Calculated properties

Formula; Case; Method; Remark; Initial-state O 1s core-level shift (CLS) from the mean O binding energy in the defect-free film [eV]; O 1s binding energy shift in the initial-state approximation, relative to the same atom without the defect [eV]
amorphous In-Ga-Zn-O (In:Ga:Zn = 1:1:4); "O atom (bonded to 2 In and 2 Zn; 3.44 Å from the defect) at an O vacancy (charge +2; the missing O was bonded to 1 In and 3 Zn; nearest metals Zn at 1.8 Å, Zn at 2.0 Å, Zn at 2.2 Å, In at 2.4 Å and Ga at 3.5 Å)"; r2SCAN; "not checked against measurements; a learned potential made the glass; without the cell's charged background, about 0.2 eV higher per unit of positive charge; with the core hole its sign may differ"; -0.27; -0.12
amorphous In-Ga-Zn-O (In:Ga:Zn = 3:2:1); "O atom (bonded to 1 Ga and 3 Zn; 2.71 Å from the defect) at an O vacancy holding one H (charge +1; as H on metal; the missing O was bonded to 1 In, 1 Ga and 2 Zn; nearest metals In at 2.0 Å, Zn at 2.1 Å, Zn at 2.3 Å, Ga at 2.5 Å and In at 3.6 Å)"; r2SCAN; "not checked against measurements; a learned potential made the glass; includes a lasting rearrangement of the glass; without the cell's charged background, about 0.2 eV higher per unit of positive charge; with the core hole its sign may differ"; 0.34; 0.35
amorphous In-Ga-Zn-O (In:Ga:Zn = 2:1:3); "O atom (bonded to 3 In and 1 Ga; 3.93 Å from the defect) at interstitial H (charge -1; as a hydroxyl; nearest metals Zn at 2.4 Å, Ga at 2.4 Å, Zn at 2.4 Å, Zn at 2.7 Å and Ga at 3.1 Å)"; r2SCAN; "not checked against measurements; a learned potential made the glass; it may ionize in a larger cell; metals trap two of the electrons, and in HSE06 such forms are almost never as stable as charge +1; without the cell's charged background, about 0.2 eV higher per unit of positive charge; with the core hole its sign may differ"; 0.14; -0.01
amorphous In-Zn oxide (In:Zn = 1:3); "O atom (bonded to 4 Zn; 3.45 Å from the defect) at an O vacancy (charge +2; the missing O was bonded to 1 In and 3 Zn; nearest metals Zn at 2.1 Å, Zn at 2.1 Å, In at 2.5 Å, Zn at 2.8 Å and In at 3.3 Å)"; r2SCAN; "not checked against measurements; a learned potential made the glass; without the cell's charged background, about 0.2 eV higher per unit of positive charge; with the core hole its sign may differ"; 0.20; 0.09
amorphous In-Ga-Zn-O (In:Ga:Zn = 3:1:1); "O atom (bonded to 2 In and 2 Zn; to 1 In and 2 Zn without the defect; 3.27 Å from the defect) at an O vacancy (charge 0; the missing O was bonded to 2 In and 2 Zn; nearest metals Zn at 1.5 Å, In at 1.9 Å, In at 2.3 Å, Zn at 2.3 Å and Zn at 3.5 Å)"; r2SCAN; "not checked against measurements; a learned potential made the glass; it may ionize in a larger cell; with the core hole its sign may differ"; -0.12; 0.05
amorphous In-Ga-Zn-O (In:Ga:Zn = 5:1:3); "O atom (bonded to 2 Ga and 1 Zn; to 2 Ga and 2 Zn without the defect; 3.52 Å from the defect) at interstitial H (charge -1; as a hydroxyl; nearest metals Zn at 2.4 Å, Zn at 2.5 Å, In at 2.7 Å, In at 3.0 Å and Zn at 3.1 Å)"; r2SCAN; "not checked against measurements; a learned potential made the glass; it may ionize in a larger cell; metals trap two of the electrons, and in HSE06 such forms are almost never as stable as charge +1; without the cell's charged background, about 0.2 eV higher per unit of positive charge; with the core hole its sign may differ"; -0.52; -0.93
amorphous In-Ga-Zn-O (In:Ga:Zn = 5:1:6); "O atom (bonded to 2 In and 2 Zn; 3.02 Å from the defect) at interstitial H (charge -1; as H on metal; nearest metals Zn at 1.7 Å, In at 1.9 Å, Zn at 2.2 Å, Zn at 3.3 Å and Zn at 3.3 Å)"; r2SCAN; "not checked against measurements; a learned potential made the glass; usually not the lowest form at this charge; without the cell's charged background, about 0.2 eV higher per unit of positive charge; with the core hole its sign may differ"; 0.01; -0.15
amorphous Ga-Zn mixed oxide with a molar Ga-to-Zn ratio of 5:1; "O atom (bonded to 2 Ga and 1 Zn; 3.57 Å from the defect) at an O vacancy holding two H (charge +2; as one H on metal and a hydroxyl; the missing O was bonded to 3 Ga; nearest metals Ga at 1.9 Å, Ga at 2.0 Å, Ga at 2.1 Å, Zn at 3.0 Å and Ga at 3.1 Å)"; r2SCAN; "not checked against measurements; a learned potential made the glass; without the cell's charged background, about 0.2 eV higher per unit of positive charge; with the core hole its sign may differ"; 0.35; -0.01